Within HSE06 on r²SCAN+rVV10 geometries, a free-standing (001) film of 6 cation layers cut from tetragonal (P42/nmc) Hf0.5Zr0.5O2 (indexed on a 3.6 × 3.6 × 5.2 Å cell, Hf and Zr in alternate planes, bare) (remark: not checked against measurements) is found to have an E_surf (mean of both faces) of 1.30 J/m2, an energy difference E − E_m (m: bulk monoclinic P21/c phase) of 470.5 meV per cation, an E_rel of the parent crystal (reference: bulk monoclinic P21/c) of 124.3 meV per cation and an absolute vacuum-level difference between the two surfaces of 0.00 eV.

an unsupported (100) nanosheet comprising 8 cationic layers of t-ZrO2 (P42/nmc) (hkl for a 3.6 × 3.6 × 5.2 Å cell, ε_biax = +1.5%, bare) was studied in PBEsol on r²SCAN+rVV10 geometries (remark: not checked against measurements; it may have no barrier to the lower form; only metastable), where its E_surf (mean of both faces, relative to the equally strained crystal) equals 1.59 J/m2, its ΔE vs. unstrained bulk m-phase (P21/c) equals 576.9 meV per cation and its absolute vacuum-level difference between the two surfaces equals 0.00 eV.

a free-standing (-111) slab of monoclinic (P21/c) HfO2 with 3 cation layers (H2O uptake: 4 per 44 Å² per face) was studied in HSE06 on r²SCAN+rVV10 geometries (remark: the same calculation in r2SCAN+rVV10 missed its lab check), where its E_surf (mean of both faces, relative to the crystal and free H2O at 0 K) equals -0.31 J/m2 and its average adsorption energy E_ads per H2O molecule, referenced to the clean slab (negative if favourable) equals -0.977 eV.